Calculated properties

1. RhIrO4 (Cmmm), neutral Ir vacancy, 24-atom cell: revPBE density of electronic states g(E) within roughly 0.4 eV on either side of the Fermi level 0.666 states/eV per atom
2. La2BiO2 (I4/mmm), neutral Bi vacancy, 25-atom cell: PBEsol density of electronic states g(E) within roughly 0.4 eV on either side of the Fermi level 0.217 states/eV per atom